According to r²SCAN, of the electrons alone, at long wavelengths, rhombohedral F3InNa4O2 (R-3m, No. 166) has a RI of 1.574 and a birefringence of 0.152.
According to r²SCAN, of the electrons alone, at long wavelengths, takedaite (B2Ca3O6) has a RI of 1.736 and a birefringence of 0.114.
According to r²SCAN, of the electrons alone, at long wavelengths, monoclinic B3FH4Mg4O6 (P2, No. 3) has a RI of 1.443 and a birefringence of 0.041.
At the PBEsol+U, of the electrons alone, at long wavelengths level, FeRu(BO3)2 (R-3) shows a RI of 2.432 and a birefringence of 0.090.
According to r²SCAN, of the electrons alone, at long wavelengths, scheelite-type CaO4Se has a RI of 1.763 and a birefringence of 0.023.
According to r²SCAN, of the electrons alone, at long wavelengths, ZnSc2S4 (Fd-3m) has a RI of 2.605 and a birefringence of 0.000.
According to r²SCAN, of the electrons alone, at long wavelengths, AlPO4 (P42/mnm) has a RI of 1.384 and a birefringence of 0.002. Measurements on AlPO4 (berlinite, P3121) find a refractive index of 1.524 (mean of ordinary and extraordinary indices, wavelength not clearly stated).
According to r²SCAN, of the electrons alone, at long wavelengths, tetragonal Ga2S4Zn (P-42m, No. 111) has a RI of 2.355 and a birefringence of 0.022.
According to r²SCAN, of the electrons alone, at long wavelengths, rhombohedral CMgN2 (R-3m, No. 166) has a RI of 1.794 and a birefringence of 0.508.